At the r²SCAN level, ZnCr2Se4 in Fd-3m shows a formation energy of -0.87 eV/atom.